We ran HSE06 on r2SCAN geometries on an O atom (bonded to 1 In, 1 Ga and 2 Zn; to 1 In, 1 Ga and 1 Zn without the defect; 3.18 Å from the defect) at interstitial H (charge +1; as a hydroxyl; nearest metals Ga at 2.4 Å, In at 2.6 Å, In at 2.7 Å, Zn at 2.8 Å and In at 3.0 Å) in a-InGaZnO (In:Ga:Zn = 3:1:1) (remark: such values missed their lab check; a learned potential made the glass) and found that its nuclear quadrupole coupling constant C_Q of ¹⁷O is -4.07 MHz. We ran r2SCAN+rVV10//rev-vdW-DF2 on the reaction Ru(cymene)(chd)* → Ru(cyclo[CH2CHCHCHCHCH])(cymene)* + H* on Ru(10-15) precovered with 0.6 cymene per nm² (1.69 nm² cell, chd: 1,3-cyclohexadiene, cymene: p-cymene) (remark: the same calculation in rev-vdW-DF2 missed its lab check on clean surfaces' barriers; an adsorbate's ring lies on the surface, and has nearly left its metal; it may split as it lands; the barrier may be far too high, as the path may not begin at the reactant's lowest pose; the layer rearranges into a higher form than its reference, and a lower one may exist; the search may have missed a lower arrangement of the layer) and found that its barrier height from the adsorbed reactant to the transition state is 0.57 eV. When interstitial H in amorphous In-Ge oxide (In:Ge = 5:1) (mean over samples, Fermi level at the conduction band minimum, against ½H2) is calculated with HISS (remark: a learned potential made the glass; not checked against measurements), the formation energy at the most stable site in charge state +1 is -1.10 eV and the formation energy at the most stable site in charge state -1 (hydride only at charge -1) is 0.58 eV. When the etch step (*O)2Si(CH3)2 + HF(g) + H2O(g) → (*O)2SiF(CH3) + CH4(g) + H2O(g) (HF replacing CH3, with H2O as the proton's relay) on amorphous SiO2 with 4.1 Si-CH3 per nm² (at the Si that starts bonded to O at 1.64, O at 1.65, C at 1.84 and C at 1.85 Å, whose 1.85 Å bond breaks, 1.45 nm² cell) is calculated with HSE06-D3(BJ)//r2SCAN+rVV10 (remark: r2SCAN+rVV10 missed its lab check on barriers; may include the release of crowding strain; one patch of a glass that a learned potential made; one site of one small amorphous model), the activation energy from the adsorbed state is 2.31 eV. When an O atom (of a hydroxyl; neighbours Ga at 1.91 Å (which has 4 O), In at 2.08 Å (5 O); H at 0.989 Å; 0.99 Å from the defect) at interstitial H (charge +1; as a hydroxyl; nearest metals Ga at 2.4 Å, Ga at 2.5 Å, In at 2.7 Å, Ga at 2.8 Å and In at 3.5 Å) in low-density amorphous InGaZnO4 (5.53 g/cm³) is calculated with r2SCAN with a full core hole (remark: such values missed their lab check; a learned potential made the glass), the O K-edge absorption onset shift relative to the same atom without the defect is 1.44 eV and the O K-edge NEXAFS centroid shift referenced to the same atom without the defect is 0.96 eV. We ran ωB97M-V/SMD//B3LYP-D4 on neutral Si–O bond hydrolysis in Si(OH)3–OSi(OH)3 (SiO2 cluster model) in water (associative reaction in pure water with 6 more waters included explicitly) (remark: this method missed its lab check) and found that its electronic energy of the reactant complex relative to the isolated reactants is -79.1 kJ mol⁻¹, its relative electronic energy of TS1 (Si–O bond forming, separated reactants = 0) is -34.0 kJ mol⁻¹, its electronic energy of the first intermediate (adduct) relative to the separated reactants is -37.9 kJ mol⁻¹, its relative electronic energy of TS2 (H transfer, separated reactants as zero) is -15.5 kJ mol⁻¹, its relative electronic energy of the second intermediate (adduct, separated reactants set to zero) is -18.0 kJ mol⁻¹ and its electronic energy of the hydrogen-transfer transition state (TS3) referenced to the infinitely separated reactants is -11.2 kJ mol⁻¹. We ran HISS on a Si vacancy near the interface of pseudomorphic Ge on Si(001) (3.4 Å into the Si from interface 1, at a site bonded to 4 Si) (remark: one site in one model; a nearby site is lower; a lower state of another sort isn't counted; the defect moves or rebonds away from this site; the same calculation in HSE06 missed its lab check) and found that its effective Hubbard correlation energy U of the defect at charge -1 is 0.26 eV. When an In atom (neighbours O at 2.04, 2.14, 2.18, 2.21 and 2.45 Å; H at 1.87 Å; nearest metal In at 3.27 Å; 1.87 Å from the defect) at an O vacancy holding one H (charge -1; as H on metal; the missing O was bonded to 3 In; nearest metals In at 1.7 Å, In at 1.9 Å, In at 2.2 Å, In at 3.3 Å and In at 3.7 Å) in amorphous In2O3 is calculated with LAK ΔSCF on r2SCAN geometries (remark: not checked against measurements; a learned potential made the glass; the structure isn't a minimum in HSE06; it may ionize in a larger cell; metals trap two of the electrons, and in HSE06 such forms are almost never as stable as charge +1; without the cell's charged background, about 0.2 eV higher per unit of positive charge), the E_B(In 3d) − ⟨E_B(In 3d, defect-free film)⟩ is -0.46 eV.